Computed values

[r²SCAN+rVV10] β-Si3N4(10-10) (4.5 NH2/nm², 4.5 NH/nm²) after F substitution of 3.0 NH2/nm², 1.32 nm² cell (remark: from a provisional projection): arithmetic mean of the F-Si ICOHP over added F atoms bonded to 1 Si = -8.49 eV, ⟨ICOBI⟩(F–Si), added F, CN_Si = 1 = 0.62